With SevenNet-l3i5 (machine-learned potential), we obtain for the (1 0 0) W3VN4 surface [Imm2] (film 5.7 angstroms in thickness) a surface energy of 1.80 J/m².
With GGA-PBEsol, we obtain for the (0 1 0) ordered Mg0.5Cd0.5S surface [Cm] (film 10.2 angstroms in thickness) a surface energy of 0.54 J/m².